At the HSE06 on r²SCAN+rVV10 geometries level, a Pca2_1 ZrO2 (101) slab in vacuum (4 cation layers) (polar axis c, with 1 × (OH⁻ added on the positive face and H⁺ added on the negative face) per 37 Å² cell) (remark: not checked against measurements; the bare film is only metastable) shows a reaction energy relative to the bare film per pair of charges added to the surfaces, with uptake of H2O (negative if favorable) of -2.277 eV.
According to one-shot HSE06 on r²SCAN+rVV10 orbitals and geometries, a free-standing (101) film of 8 cation layers cut from polar orthorhombic (Pca21) Hf0.5Zr0.5O2 (polar axis c, Hf and Zr in alternate planes, 1×2 cell, with 3 × (OH⁻ added on the positive face and H⁺ added on the negative face) per 74 Å² cell) (remark: not checked against measurements; includes the effect of the field from its faces' net charge; the bare film is only metastable) has a reaction energy relative to the bare film per pair of charges added to the surfaces, with uptake of H2O (negative if favorable) of -2.061 eV.
According to LDA on r²SCAN+rVV10 geometries, a free-standing (010) film of 6 cation layers cut from polar orthorhombic (Pca21) HfO2 (polar axis c, with 1 H2O taken up on each face per 26 Å² cell) (remark: the same calculation in r2SCAN+rVV10 missed its lab check; the bare film is only metastable) has a binding energy per adsorbed H2O relative to the pristine film (negative for favorable binding) of -2.314 eV.
According to LDA on r²SCAN+rVV10 geometries, free-standing wz-AlN(0001) (bulk space group P6_3mc, thickness of 6 cation layers) (2×2 cell, with 4 × (OH⁻ added on the positive face and H⁺ added on the negative face) per 33 Å² cell) (remark: not checked against measurements; unsure, as the film's gap is nearly or fully closed in r2SCAN+rVV10; includes the effect of the field from its faces' net charge; the bare film is only metastable) has a reaction energy relative to the bare film per pair of charges added to the surfaces, with uptake of H2O (negative if favorable) of -4.356 eV.
According to one-shot HSE06 on r²SCAN+rVV10 orbitals and geometries, a substrate-free film with 6 layers of cations cut parallel to (001) from a theta-phase Al2O3 crystal (C2/m) (indexed on a 11.8 × 2.9 × 5.6 Å cell, 2×1 cell, with 2 HCl taken up on each face per 34 Å² cell) (remark: not checked against measurements) has a binding energy per adsorbed HCl relative to the pristine film (negative for favorable binding) of -2.002 eV.